formula  symmetry  system  theory  remark  result
Si(100)-(2×1), with one H on each dimer atom  -  reaction Si-H* + TaCl5 → Si-Cl* + TaHCl4 (ligand's swap with surface hydrogen), 1.18 nm² cell  transition-state theory on rev-vdW-DF2//r2SCAN+rVV10  not checked against measurements  log10 of the rate constant of crossing the barrier in s⁻¹ (from the adsorbed state, 300 °C) 3.9; log10 of the rate constant of crossing the barrier in s⁻¹ (from the adsorbed state, 400 °C) 5.1
W  Im-3m  Cr on W's site at the 1/2⟨111⟩ edge dislocation, Burgers vector 1/2⟨111⟩, line along ⟨112⟩, glide plane (110), one defect per 7.7 Å of line  DFT-PBEsol  -  distance of its best site from the core's centre 1.0 Å
bare RuO2(110) surface  -  etch step *Ru + *OH + HBr(g) → *Ru-Br + H2O(g) (HBr turning OH into H2O; once the site has reacted with 1 HBr), surface area of 1.18 nm² per cell  RPBE//r2SCAN+rVV10  not checked against measurements; its electronic state is in doubt; r2SCAN+rVV10's magnetism here may be an artefact  reaction energy (from the separated reactants to the separated products) 0.39 eV; reaction energy (from the separated reactants to the separated products, at the best site found) -0.28 eV; reaction energy (from the separated reactants to the adsorbed products, before desorption) -0.99 eV
monoclinic HfO2  P21/c  Mg on Hf's site next to interstitial H, net spin 0 μB at charge +1 and 1 μB at charge 0  DD-r2SCAN  one charge is never the lowest (negative U); from an extrapolated curve; such values missed their lab check  relaxation energy (charge +1, from the geometry of charge 0) 3.29 eV; relaxation energy (charge 0, from the geometry of charge +1) 4.44 eV
cubic SrTiO3 (Pm-3m) with Ta on 12.5% of the Ti sites (2.1×10²¹ cm⁻³)  -  periodic array of neutral dopants, at the undoped r2SCAN lattice, no spin-orbit coupling  DFT-r2SCAN  not checked against measurements  calculated band gap of the undoped host 2.279 eV
[Sn(C3H4N2)(H2O)3]²⁺(aq) + C3H4N2(aq) ⇌ [Sn(C3H4N2)2(H2O)2]²⁺(aq) + H2O  -  ligand, in any protonation state: imidazole  ωB97M-V/SMD//B3LYP-D4 with 12 explicit outer waters  this method missed its lab check; the method's mean absolute error on like measurements is 2.5 log units  log10 of the binding constant at 25 °C 5.3; standard Gibbs energy of reaction at 25 °C -30.1 kJ/mol
B at the Ru(0001)/N-terminated wurtzite AlN(000-1) coincidence interface  -  1 solute per 0.76 nm², 4:3 surface unit cell match, twist angle 30°, AlN strain 0.5% and 0.5%  DFT-r2SCAN  this method missed its lab check; an idealized interface, with no sites tried inside the AlN  Rice-Wang change in the work of separation per solute atom (negative if embrittling) (solute on the Ru fracture surface) -0.35 eV; change in the work of separation per area (solute on the Ru fracture surface) -0.07 J/m²
reaction AlI3* → AlI2* + I* on Al-terminated θ-CuAl2(001) precovered with 3.8 (Cp) per nm²  -  in-plane cell area 1.83 nm²  optB88-vdW//rev-vdW-DF2  the same calculation in rev-vdW-DF2 missed its lab check on clean surfaces' barriers; the search may have missed a lower arrangement of the layer; no saddle, and the path may rise further  energy of the proposed path's top relative to the gas-phase reactant 0.19 eV